crystal & system & method & remark & segregation energy ΔE_seg from the energetically preferred site in bulk NiSi (negative = attractive) [eV] \\
\hline
interstitially O-doped (2 -3 5)/(-1 0 -1) asymmetric GB (104°) in the MnP-type phase of NiSi & site ranked 49 of 156 by stability with a machine-learned interatomic potential (1 = most stable), 0.79 solute atoms/nm² & RPBE & not checked against measurements; may depend on the cell's size & -0.77 \\